Computed values

r2SCAN predicts that Co4CuAl5 [P4/mmm] has a volume of 11.6 Å³ per atom.

PET-OMAD-S (machine-learned potential) gives Ag9Cu [C2/m] a volume of 16.1 Å³ per atom.